Calculated properties

Al adsorbed on free-standing single-layer 2H-WSe2 by rev-vdW-DF2 → stable charge state at midgap Fermi level 1 e